First-principles data

Formula & Symmetry & System & Theory & Remark & Result \\
\hline
(2×1)-reconstructed Si(100) surface with each dimer atom capped by a single H & - & band of the rock of CH3 bonded to Si (mixed with the antisymmetric Si-C stretch of CH3 bonded to Si; the 3rd highest in wavenumber of 3 such; 3 modes per cell) at the reacting site after the step Si-H* + SiMe3Cl → Si-SiMe3* + HCl, cell area 1.2 nm² & rev-vdW-DF2 & not checked against measurements; the product may have lower forms & per-cell infrared absorption intensity for light polarized normal to the surface 0.1 km/mol \\
gaseous Pt(CO)4 & - & name: tetracarbonylplatinum & binary-encounter-Bethe (BEB) theory on Hartree-Fock orbitals with an ωB97M-V threshold & not checked against measurements; Hartree-Fock's electronic state may differ from DFT's & total electron-impact ionization cross section at 10 eV 0.299 Å²; total electron-impact ionization cross section at 12 eV 1.02 Å²; total electron-impact ionization cross section at 15 eV 2.17 Å²; total electron-impact ionization cross section at 20 eV 4.31 Å²; total electron-impact ionization cross section at 30 eV 9.16 Å²; total electron-impact ionization cross section at 50 eV 13.9 Å² \\
rhombohedral-stacked bilayer BN (Ab Bc from bottom to top) & - & atomic planes listed from the bottom, A/B/C for anions and a/b/c for cations & LDA & not checked against measurements & vacuum-aligned VBM (upper-side vacuum) -5.986 eV; E_CBM − E_vac (top side) -1.659 eV \\
elementary step PtCl(CO)* → PtCl* + CO* on Si-terminated PtSi(011) (b < a < c setting) & - & - & rev-vdW-DF2 & this method missed its lab check & Ea from the adsorbed reactant 1.34 eV \\
Ag impurity at the Σ7 (321)[-111] symmetric tilt grain boundary of face-centered cubic Cu & - & substitutional at a Cu site 3.0 Å from the GB plane, one solute per 0.96 nm² & r2SCAN & this method missed its lab check & segregation energy relative to a substitutional site in bulk Cu (negative = favorable segregation) -0.16 eV \\
germanium & - & H(Ge) & DD-RSH-CAM & - & nearest-neighbour H–Ge distance, charge state 0 1.57 angstrom; displacement of H from the lattice site in charge state 0 0.94 angstrom; nearest-neighbour H–Ge distance, charge state -1 1.58 angstrom; displacement of H from the lattice site in charge state -1 1.02 angstrom; nearest-neighbour H–Ge distance, charge state -2 1.59 angstrom; displacement of H from the lattice site in charge state -2 1.03 angstrom \\
layered hexagonal (held flat) GaN with Y on 25% of the cation sites & - & stress-free, one quasi-random Ga36Y12N48 cell & r2SCAN & not checked against measurements & energy relative to the wurtzite-type (B4) structure 317.5 meV per formula unit \\
InAs (F-43m) with Sn on 6.25% of the In sites (1.1×10²¹ cm⁻³) & - & periodic array of neutral dopants, at the undoped r2SCAN+rVV10 lattice, no spin-orbit coupling & TASK on r2SCAN geometries & the same calculation in HSE06 missed its lab check; the mass is rough, as the band is strongly mixed; the sampled k-points may miss some valleys & optical m* for n-type carriers 0.285 m₀; unscreened Drude plasma energy 2.32 eV \\
HCl attack on a Si(OSiH₃)₂F-OSiH₃ cluster representing SiO₂ with Si–O bond rupture in aqueous medium & - & 3 more waters included explicitly, 1 mol dm⁻³ etchant with its components already associated, proceeds associatively & PBE0-D3(BJ)/SMD//B3LYP-D4 & this method missed its lab check & activation free energy at 25 °C (largest rise from the reactants or any earlier minimum) 97.2 kJ mol⁻¹; decadic logarithm of the Eyring–Polanyi rate per bond in s⁻¹ at 25 °C with the pre-formed etchant complex at 1 mol dm⁻³ -4.2 \\
gallium mononitride & - & F(N), net magnetization 0 μB (q = +2), 1 μB (q = +1) & HSE06 & one charge is never the lowest (negative U); from an extrapolated curve; such values missed their lab check & reorganization energy in charge state +1, from the optimized geometry of charge state +2 0.81 eV \\
polar orthorhombic (Pca21) Hf₀.₅Zr₀.₅O₂ with Ce on 12.5% of the cation sites & - & coherently strained (001) film, +2% biaxial, disorder represented by one Hf₁₄Zr₁₄Ce₄O₆₄ quasirandom cell, single ferroelectric domain, 1-axis long, 3-axis parallel to the fluorite-referenced polarization & PBEsol & not checked against measurements & stiffness coefficient C11 237 GPa; stiffness coefficient C22 345 GPa; stiffness coefficient C33 330 GPa; stiffness coefficient C23 114 GPa; stiffness coefficient C13 78 GPa; stiffness coefficient C12 81 GPa \\
β-Si₃N₄(0001) with 6.0 NH₂/nm² and 6.0 NH/nm² & - & band of the Si-N stretch of NH2 bonded to Si (mixed with the bend of CH bonded to two C and Hf; motion of the slab's own bonds; one mode per cell) at the reacting site after the step N-H* + Hf(MeCp)2Me(OMe) → N-Hf(MeCp)2(OMe)* + CH4, cell area 1.5 nm² & PBEsol & the product may have lower forms & mean bond length ⟨r⟩ of the stretching bonds 1.734 angstrom \\
hexagonal Ti₂AlC & P6₃/mmc, hexagonal & hydrogen trapped by the carbon vacancy, H coordinated by 6 Ti, vacancy formation energy included, H referenced to H₂ gas and removed C to elemental C & RPBE on rescaled r2SCAN geometries & not checked against measurements & dissolution energy neglecting zero-point vibrations 2.48 eV; solution energy E_sol with r²SCAN ZPE 2.50 eV \\
bare Co(0001) surface & - & Cl atom (in Cl3Hf; bonded to Hf; one of 2 alike) of the adsorbed product of the step HfCl4 → HfCl3* + Cl*, adsorbed at a surface density of 1.19 × 10¹⁴ per cm² & RPBE ΔSCF on r2SCAN+rVV10 geometries & not checked against measurements; the product may have lower forms & chemical shift of the chlorine 2p3/2 binding energy relative to chlorine bonded to hafnium in HfCl₄ vapour, corrected by adding the work function of the adsorbate-free surface -2.51 eV \\
a Si dangling bond (backed by three C) near the interface of Al2O3 on 4H-SiC(0001) & - & 0.8 Å into the 4H-SiC from interface 1, the Si face, (0001), of 4H-SiC against Al2O3, total charge 0, reaction: Si• + HF → Si-F + H & r2SCAN & one path at one site in one model; not checked against measurements & reaction energy (negative = exothermic) 0.12 eV \\
sublimation 1/2 Al2(C4H11N2)2(Me)4(s) → AlC6H17N2(g) (C4H11N2 has SMILES CC(C)(C)N[NH-]) & - & molecular crystal, space group Pca21, 4 formula units per primitive cell, hypothetical packing copied from the Ga analogue, an ordered model of a disordered crystal & r2SCAN-D4//rev-vdW-DF2 & the same calculation in rev-vdW-DF2 missed its lab check on differences between like compounds & static-lattice sublimation energy 153.8 kJ mol⁻¹; latent heat of sublimation at 298 K, estimated by subtracting 2RT from the static energy 148.8 kJ mol⁻¹ \\